Computed values

- trigonal AcO (space group P3̄m1): r2SCAN+rVV10, harmonic lowest Γ-point optical phonon frequency (r2SCAN, negative if imaginary) 16 cm^-1, highest zone-centre mode frequency from r²SCAN, neglecting LO–TO splitting 484 cm^-1, DFT (r2SCAN) frequency of the lowest-lying period-doubling lattice mode (imaginary taken as negative) 7 cm^-1, r2SCAN most negative phonon frequency (0 if no imaginary modes) 0 cm^-1, r²SCAN maximum phonon frequency ω_max 500 cm^-1, centre of gravity of the r²SCAN vibrational density of states 204 cm^-1
- cubic antiperovskite Ca₃SbN: r2SCAN, harmonic lowest Γ-point optical phonon frequency (r2SCAN, negative if imaginary) 115 cm^-1, highest zone-centre mode frequency from r²SCAN, neglecting LO–TO splitting 322 cm^-1, DFT (r2SCAN) frequency of the lowest-lying period-doubling lattice mode (imaginary taken as negative) 74 cm^-1, r2SCAN most negative phonon frequency (0 if no imaginary modes) 0 cm^-1, r²SCAN maximum phonon frequency ω_max 476 cm^-1, centre of gravity of the r²SCAN vibrational density of states 204 cm^-1
- tetragonal Sc₂MgCu₂ (space group P4/mbm): r2SCAN, harmonic lowest Γ-point optical phonon frequency (r2SCAN, negative if imaginary) 49 cm^-1, highest zone-centre mode frequency from r²SCAN, neglecting LO–TO splitting 255 cm^-1, DFT (r2SCAN) frequency of the lowest-lying period-doubling lattice mode (imaginary taken as negative) -27 cm^-1, r2SCAN most negative phonon frequency (0 if no imaginary modes) -27 cm^-1, r²SCAN maximum phonon frequency ω_max 255 cm^-1
- Zr3Pt (space group Pm-3n): r2SCAN, harmonic lowest Γ-point optical phonon frequency (r2SCAN, negative if imaginary) 93 cm^-1, highest zone-centre mode frequency from r²SCAN, neglecting LO–TO splitting 239 cm^-1, DFT (r2SCAN) frequency of the lowest-lying period-doubling lattice mode (imaginary taken as negative) 38 cm^-1, r2SCAN most negative phonon frequency (0 if no imaginary modes) 0 cm^-1, r²SCAN maximum phonon frequency ω_max 239 cm^-1, centre of gravity of the r²SCAN vibrational density of states 124 cm^-1
- trigonal CoNiGaSnGe (space group P3m1): r2SCAN, harmonic lowest Γ-point optical phonon frequency (r2SCAN, negative if imaginary) 104 cm^-1, highest zone-centre mode frequency from r²SCAN, neglecting LO–TO splitting 274 cm^-1, DFT (r2SCAN) frequency of the lowest-lying period-doubling lattice mode (imaginary taken as negative) 51 cm^-1, r2SCAN most negative phonon frequency (0 if no imaginary modes) 0 cm^-1, r²SCAN maximum phonon frequency ω_max 277 cm^-1, centre of gravity of the r²SCAN vibrational density of states 155 cm^-1
- hexagonal Pt (space group P6₃/mmc): r2SCAN, harmonic lowest Γ-point optical phonon frequency (r2SCAN, negative if imaginary) 18 cm^-1, highest zone-centre mode frequency from r²SCAN, neglecting LO–TO splitting 185 cm^-1, DFT (r2SCAN) frequency of the lowest-lying period-doubling lattice mode (imaginary taken as negative) 13 cm^-1, r2SCAN most negative phonon frequency (0 if no imaginary modes) 0 cm^-1, r²SCAN maximum phonon frequency ω_max 191 cm^-1, centre of gravity of the r²SCAN vibrational density of states 113 cm^-1
- orthorhombic TiGe (space group Pnma): r2SCAN, harmonic lowest Γ-point optical phonon frequency (r2SCAN, negative if imaginary) 107 cm^-1, highest zone-centre mode frequency from r²SCAN, neglecting LO–TO splitting 303 cm^-1, DFT (r2SCAN) frequency of the lowest-lying period-doubling lattice mode (imaginary taken as negative) 76 cm^-1, r2SCAN most negative phonon frequency (0 if no imaginary modes) 0 cm^-1, r²SCAN maximum phonon frequency ω_max 307 cm^-1, centre of gravity of the r²SCAN vibrational density of states 210 cm^-1
- Ti6PNS13 (space group R3): r2SCAN+rVV10, harmonic lowest Γ-point optical phonon frequency (r2SCAN, negative if imaginary) 87 cm^-1, highest zone-centre mode frequency from r²SCAN, neglecting LO–TO splitting 600 cm^-1, DFT (r2SCAN) frequency of the lowest-lying period-doubling lattice mode (imaginary taken as negative) -23 cm^-1, r2SCAN most negative phonon frequency (0 if no imaginary modes) -23 cm^-1, r²SCAN maximum phonon frequency ω_max 620 cm^-1